First-principles data

Crystal; Space group; Case; Functional; Remark; Result; expt.
stishovite (SiO2); P42/mnm; (110) surface, 9.0 Å film; non-SCC DFTB (tight binding); -; surface energy 0.68 J/m²; SiO2 (amorphous, fused silica): mean surface energy 0.3 J/m² (approximate, solid-vapour)
MgIn2Se4; R-3m; substitutional Ag on the Mg site, on 1 of 4 sublattice sites; r²SCAN+rVV10; doubtful: the moment doesn't fit the electron count, so bands are partly filled on this k-mesh; "net magnetic moment of the simulation cell (spin only) 0.778 μ_B; largest local spin magnetic moment μ_spin 0.143 μ_B"; -
Zr2NbN3; Immm; -; GGA-PBEsol; -; calculated energy band gap 0.00 eV; -
HfSi; P63/mmc; (11-20) surface, d_slab = 3.7 Å; GGA-PBEsol; -; calculated energy band gap 0.00 eV; -